Simulation summary

At the PET-OMat-S (machine-learned potential) level, Sr$_{2}$IrGa$_{2}$ (C2/m, No. 12) (remark: without LO-TO splitting) shows a highest Γ-point phonon frequency of 191 1/cm.
According to HSEsol, a two-dimensional (2D) nanosheet of TlOCl (Pmmn, No. 59) (1-layer-thick film) has a VBM depth below vacuum of 8.4 eV.
According to hybrid DFT (HSE06), Al substituting for In (next to 6 Au and 4 Cu) in Au3CuIn2 (P4mm) (1 in 8) has a near-Fermi-level density of states (DOS, window half-width ≈ 0.4 eV) of 0.279 states/eV per atom.
At the r2SCAN+SOC level, BaSr$_{2}$Ag$_{6}$ (P6/mmm, No. 191) shows a near-Fermi-level density of states (DOS, window half-width ≈ 0.4 eV) of 0.392 states/eV per atom.
According to rev-vdW-DF2, In$_{6}$Ga$_{2}$Te$_{5}$SeS$_{2}$ (Cm, No. 8) has a cell volume per atom of 32 Å³/atom.
At the r2SCAN+SOC level, a $\mathrm{Cd_{Cu}}$ center in Pt$_{3}$AgCu$_{2}$Al$_{2}$ (Pmmm, No. 47) (substitution level 1/8) (remark: doubtful: it includes the strain energy of another functional's geometry) shows a substitution energy of 0.6 eV.
At the hybrid DFT (HSE06) level, a (010)-oriented surface of TlCNS (Pbcm, No. 57) (film thickness 10.0 Å) shows a calculated bandgap of 3.0 eV.
According to MS1, KSrBr3 (R-3) (remark: doubtful: it includes the strain energy of another functional's geometry) has an E$_{form}$ of -2.2 eV per atom.